compound	system	method	remark	result
bare ruthenium(0001)	reaction Hf(NMe2)4 → C8H23HfN4* + H* (by C-H scission; Hf(NMe2)4 = tetrakis(dimethylamido)hafnium) at a full inhibitor layer of hexafluoroacetylacetone (enol) (bound by Hhfac → C5HO2F6* + ½ H2; 2.5 per nm²), 1.57 nm² cell, gas at 10 Pa	transition-state theory on optB88-vdW//r²SCAN+rVV10	not checked against measurements; a product has no bond to the surface, and might desorb; the inhibitors move aside, over an unknown barrier; with estimated vibrations	log10(k_rev/s⁻¹) at 250 °C 1.2
rhodium adatom on copper (110)	-	transition-state theory on r²SCAN+rVV10	this method missed its lab check on barriers; the prefactor is assumed, and may be tenfold off	rate per path of the adatom exchange mechanism with a surface-layer atom at 25 °C 1.7e+06 s⁻¹; rate per path of the adatom exchange mechanism with a surface-layer atom at 100 °C 3e+07 s⁻¹; rate per path of the adatom exchange mechanism with a surface-layer atom at 250 °C 7.6e+08 s⁻¹; rate per path of the adatom exchange mechanism with a surface-layer atom at 400 °C 4.5e+09 s⁻¹
Ti–Pb pair (neutral atoms, isolated)	lowest electronic state found	scalar-relativistic r²SCAN	-	energy difference ΔE between the second-lowest and lowest electronic configurations found at a separation of 1.8 Å 0.33 eV; energy difference ΔE between the second-lowest and lowest electronic configurations found at a separation of 2 Å 0.03 eV; energy difference ΔE between the second-lowest and lowest electronic configurations found at a separation of 2.2 Å 0.03 eV; energy difference ΔE between the second-lowest and lowest electronic configurations found at a separation of 2.4 Å 0.18 eV
β-Ga2O3 (C2/m) with Ta on 2.5% of the Ga sites (9.5×10²⁰ cm⁻³)	periodic array of neutral dopants, site beside 6 O, at the undoped r2SCAN lattice, no spin-orbit coupling	TASK on r²SCAN geometries	the same calculation in HSE06 missed its lab check	a-axis optical mass m*_opt (undoped host, rigid bands, same electron concentration) 0.456 mₑ; optical effective mass along b of the undoped host in the rigid-band approximation at the same electron concentration 0.433 mₑ; m*_opt ⊥ ab (rigid-band model of the undoped host at the same electron density) 0.427 mₑ